Calculated properties

Crystal	Space group	Method	Result
cubic K6SnI8	Fm-3m	r²SCAN+rVV10	theoretical least direct gap 3.33 eV; theoretical band gap with spin-orbit coupling 3.09 eV
triclinic La2CoRuO8	P-1	HSE	theoretical least direct gap 1.17 eV
monoclinic Li3PaV2Te6	C2/m	HSE	theoretical least direct gap 2.00 eV; theoretical band gap with spin-orbit coupling 1.76 eV
triclinic NbSe2Cl2	P-1	HSE	theoretical least direct gap 1.93 eV; theoretical band gap with spin-orbit coupling 1.87 eV